* post-reaction complex of the ligand exchange TaH2(CH3)Cl2 + AlH3 → TaH3Cl2 + AlH2(CH3) in the gas phase, 2S+1 = 1: ωB97X-D3(BJ) entropy at 298 K and 1 bar relative to the separated reactants -146.1 J/(mol K), Ta-Al distance (additional bond between the two reactants) 2.81 Å, Ta-Al Mayer bond order (additional bond between the two reactants) 0.42, Ta-H distance (additional bond between the two reactants) 1.88 Å, Ta-H Mayer bond order (additional bond between the two reactants) 0.52, total Hirshfeld charge on the first reactant's atoms -0.07 e
* the reactant complex of the gas-phase protolysis WOF4 + CH3CH2OH → WO(CH3CH2O)F3 + HF, singlet: ωB97X-D3(BJ) entropy at 298 K and 1 bar relative to the separated reactants -155.3 J/(mol K), total Hirshfeld charge on the first reactant's atoms -0.22 e
* product complex of the gas-phase silylation Sc(Me-amd)Cp2 + Si2H6 → Sc(SiH3)Cp2 + SiH3N(C(CH3)(NCH3))(CH3), singlet; Me-amd: N,N'-dimethylacetamidinate: ωB97X-D3(BJ) entropy at 298 K and 1 bar relative to the separated reactants -203.5 J/(mol K), total Hirshfeld charge on the first reactant's atoms 0.20 e
* the reactant complex of the gas-phase protolysis WO(CH3O)Cl3 + CH3OH → WO(CH3O)2Cl2 + HCl, singlet: ωB97X-D3(BJ) entropy at 298 K and 1 bar relative to the separated reactants -161.6 J/(mol K), total Hirshfeld charge on the first reactant's atoms -0.15 e
* reactant complex of the gas-phase protolysis NbH3Cp2 + HCOOH → NbH2(HCOO)Cp2 + H2, 2S+1 = 1: ωB97X-D3(BJ) entropy at 298 K and 1 bar relative to the separated reactants -152.1 J/(mol K), total Hirshfeld charge on the first reactant's atoms 0.06 e
* product complex of the gas-phase abstraction Pt(CH3)2(cod) + O → Pt(cyclo[CH2CH2CHCHCH2CHCHCH])(CH3)2 + OH, triplet; cod: 1,5-cyclooctadiene: ωB97X-D3(BJ) entropy at 298 K and 1 bar relative to the separated reactants -100.1 J/(mol K), Pt-O distance (additional bond between the two reactants) 2.17 Å, Pt-O Mayer bond order (additional bond between the two reactants) 0.75, total Hirshfeld charge on the first reactant's atoms 0.41 e, net spin population on the first reactant's atoms 1.65
* gas-phase oxidative-addition intermediate (reactants RhH(PF3)3 + H2, product RhH3(PF3)3), 2S+1 = 1, both reactant-side and product-side bonds present: ωB97X-D3(BJ) entropy at 298 K and 1 bar relative to the separated reactants -119.4 J/(mol K), total Hirshfeld charge on the first reactant's atoms -0.02 e
* the reactant complex of the gas-phase oxidative addition W(CO)5 + PH3 → WH(PH2)(CO)5, singlet: ωB97X-D3(BJ) entropy at 298 K and 1 bar relative to the separated reactants -144.8 J/(mol K), total Hirshfeld charge on the first reactant's atoms -0.20 e